elpasolite Cs2NaYBr6 (Fm-3m), +1.6% biaxial strain in the (001) plane by PBE0@PBE → calculated band gap 6.42 eV
Y3Sb2Te (P-3m1) by DFT-LDA → calculated band gap 0.00 eV